Simulation summary

crystal	symmetry	theory	result
LaAcInN3	P21/m	r²SCAN shifted to the HSE06 gap	zero-frequency electronic refractive index 2.75; ion-clamped dielectric constant 7.58; index of refraction at 589 nm 3.05; Δn (long-wavelength limit) 0.119; birefringence Δn at 589 nm 0.172; direct-transition absorption onset at α = 1 × 10⁴ cm⁻¹ 1.95 eV
Rb₂TlNiF₆	R3̄, No. 148	r²SCAN+U	total magnetic moment per atom 0.00 μB/atom
strontium metaphosphate	C2/c, No. 15	r2SCAN meta-GGA	E(VB) − E(VB−1) 0.03 eV
Nb₄Fe₂In₅	P2/m, No. 10	r2SCAN meta-GGA	mean net atomic charge of Nb from Bader analysis 0.71 e; mean net atomic charge of Fe from Bader analysis -0.69 e; mean net atomic charge of In from Bader analysis -0.29 e
Cd₂ZnTe₂Se	Cmc2₁, No. 36	GW (G0W0@r²SCAN)	theoretical smallest direct gap 2.00 eV; quasiparticle weight at the valence band maximum 0.77; quasiparticle weight at the conduction band minimum 0.80; theoretical electronic band gap E_g with SOC included 1.81 eV; theoretical direct band gap with SOC 1.81 eV
HfZr₂Au	P4/mmm, No. 123	r2SCAN meta-GGA	DOS(E_F) (with SOC) 0.68 per eV per atom
BaLaCuS₃	Cmcm, No. 63	r²SCAN+rVV10	second-order elastic constant C11 113 GPa; second-order elastic constant C12 38.9 GPa; second-order elastic constant C13 25.7 GPa; second-order elastic constant C22 70.6 GPa; second-order elastic constant C23 34.7 GPa; second-order elastic constant C33 106 GPa
PbGa₂UCl₈	P2/m, No. 10	r²SCAN+rVV10	local magnetic moment on U 1.87 Bohr magnetons
LiAc₂Pt₄Si₃	P4̄m2, No. 115	r2SCAN meta-GGA	hyperbolic bandwidth 0.00 eV; ⟨ε_2^inter⟩ (800–2500 nm) 34
Ca₃MgTe₄	Cmmm, No. 65	HSE06 hybrid DFT	theoretical band gap 2.23 eV
CrTiO₄	P2/c, No. 13	HSE06 hybrid DFT	theoretical band gap 1.59 eV
Rb₃Li₃As₂	R3̄m, No. 166	r²SCAN+rVV10	mean atoms-in-molecules (AIM) basin volume for Rb 31.8 Å³; mean atoms-in-molecules (AIM) basin volume for Li 4.7 Å³; mean atoms-in-molecules (AIM) basin volume for As 67.0 Å³